Calculations on a 2D sheet of In3GaSe3S (Cm, no. 8) (1 monolayer) with r2SCAN+D4 (remark: doubtful) yield a conduction band minimum below the vacuum level of 4.31 eV.